Calculated properties

When PdV₅ (Cmmm, no. 65) (at 4.5 GPa) is calculated with GGA-PBEsol (remark: without LO-TO splitting), the highest Γ-point phonon frequency is 301 1/cm.

We ran r2SCAN+D3(BJ) on Ta₂PtS₄Se₂ (C2/m, no. 12) and found that its formation energy per atom is -0.98 eV/atom.

When V2Ru (P-3m1) is calculated with r²SCAN, the volumetric mass density is 8.515 g cm⁻³, the average nearest-neighbor distance ⟨d_NN⟩ is 2.556 Å, the cell length a is 4.209 Å, the unit-cell edge length c is 5.159 Å and the mean bond length between the V site and its 8 nearest neighbours is 2.576 Å.

We ran r²SCAN on Ruddlesden-Popper Zn₂K₃F₇ and found that its minimum optical phonon frequency ω_min at the Γ point (imaginary modes negative) is 64.83 1/cm, its average high-frequency dielectric constant is 2.165, its zero-frequency electronic refractive index (directional average) is 1.471 and its birefringence Δn (n_e − n_o) is -0.007.

When Fe2RuCo3Ga6 (C2/m) is calculated with SOGGA11, the net magnetization is 0.05 Bohr magnetons per atom.

We ran HSE06+D3(BJ) on SbP3O4F4 (P1) (on the lattice of SbAs3O4F4) and found that its theoretical band gap E_g is 4.61 eV.

We ran GGA-PBEsol on PbAg₂MgS₄ (P4̄2m, no. 111) and found that its elastic stiffness constant C33 is 68.06 GPa, its elastic stiffness constant C44 is 20.20 GPa, its Poisson's ratio (Hill) is 0.393, its aggregate compressional wave velocity V_P is 3.902 km s⁻¹, its polycrystalline shear wave velocity is 1.641 km s⁻¹ and its θ_D from the mean sound velocity is 191.6 K.

When H₃OCl (R3m, no. 160) is calculated with SCAN+rVV10 (remark: doubtful: it relaxed to a cell whose proportions differ from the given one's by over 8%), the atomic volume is 10.5 Å3/atom.

We ran r²SCAN on LuO (P6₃/mmc, no. 194) (on the lattice of ScO) and found that its bulk resistivity at room temperature is 17.9 micro-ohm cm.

When ordered Sc₀.₆₂₅Ga₀.₃₇₅N (Immm, no. 71) is calculated with HSE, the theoretical band gap E_g is 1.79 eV.

We ran HSE on VAgF₆ (C2/m, no. 12) and found that its theoretical direct band gap is 2.115 eV.

We ran r²SCAN on Ga3Al4P7 (I-4m2) and found that its atomic volume is 20.4 Å3/atom.